Calculated properties

PBE+D3(BJ) run on MgZnSSe (R3m), (11-20) surface, 8.0 Å film (remark: doubtful: it includes the strain energy of another functional's geometry) finished: γ_surf = 0.67 J m⁻²
r²SCAN run on Al6Co(100) surface (C2/m), 12.9 Å film finished: WF = 4.20 eV
r2SCAN+D3(BJ)-ATM run on Zn2MgO3(11-20) surface (P3m1), 6.5 Å film finished: ionization potential (IP) = 5.82 eV
rVV10 run on PbCdO2 (P4mm) finished: cell volume per atom = 18.5 A^3/atom
GGA-PBEsol run on NiO (nickel(II) oxide), film, in (001) orientation,, about 10 Å thick (remark: doubtful) finished: N(E) within ~0.2 eV of E_F = 1.028 states/eV per atom
PET-OMat-S+D3(BJ) (machine-learned potential) run on ordered In0.25Ga0.25Al0.5P (Pm) finished: heat of formation = -0.43 eV per atom
GGA-PBE run on CoPt2Al2 (Imm2), (010) surface, 7.4 Å film finished: N(E) within ~0.2 eV of E_F = 0.690 states/eV per atom
rev-vdW-DF2 run on MoTaTi2Se8 (Pmm2) finished: N(E) within ~0.4 eV of E_F = 0.531 states/eV per atom
GGA-PBE run on AlGa4InN6(010) surface (Cm), 4.9 Å film finished: γ_surf = 1.63 J m⁻²
GGA-PBEsol run on Nb2CaLi2O7 (Cmcm) finished: effective mass of electrons = 0.51 mₑ
r²SCAN run on Y3Th (Pm-3m) finished: compression modulus = 41 GPa
PET-OMat-S (machine-learned potential) run on SnTiS4 (C2/m), nanosheet, 1 layer (remark: doubtful: it includes the strain energy of another functional's geometry) finished: heat of formation = -0.77 eV per atom
PBE+D3(BJ) run on monoclinic indium monoselenide (C2/m) finished: cell volume per atom = 25.9 A^3/atom
DFT-LDA run on ordered W0.5Mo0.5Se1.5Te0.5 (P3m1), neutral W_Te, 24-atom cell, from the pure elements (remark: doubtful: it includes the strain energy of another functional's geometry) finished: ΔE_f = 4.96 eV
PET-MAD-S 1.6 (machine-learned potential) run on C49 titanium disilicide(001) surface, 5.4 Å film finished: γ_surf = 1.94 J m⁻²
DFT-LDA run on Bi2Sb4Te9 (C2/m), nanosheet, 2 layers finished: electron affinity (EA) = 4.39 eV